When N(CH3)2 adsorbed on a silicon-terminated Mo3Si(110) slab precovered with 11.8 oxygen atoms per nm² (surface cell area 1.35 nm²) is calculated with rev-vdW-DF2 (remark: the surface itself rearranges; the layer has a lower arrangement that the search missed), the d_min(N–Si), adsorbate N to surface Si is 1.70 Å, the maximum C–H bond distance in the adsorbate is 1.10 Å and the d(C–N) in the adsorbate is 1.46 Å.
We ran r²SCAN+rVV10 on atomic N adsorbed on amorphous Si2N2O with 1.7 NH2, 3.4 OH and 3.4 NH per nm² (coverage 0.85 per nm²) (remark: one small patch, and a learned potential made the glass; the surface is metastable, as it has a lower form; a bond of the surface opens) and found that its d_min(N_ads-Si_surf) is 1.76 Å and its minimum N_ads–N_surf bond length is 1.38 Å.
When SiH3N(CH3)2 adsorbed on Si-terminated CoSi2(111) precovered with 3.6 CO per nm² (1.12 nm² cell) is calculated with rev-vdW-DF2, the d_min(N–Si), adsorbate N to surface Si is 2.09 Å, the d(C–N) in the adsorbate is 1.49 Å, the d(N–Si) in the adsorbate is 1.83 Å and the maximum Si–H bond distance in the adsorbate is 1.49 Å.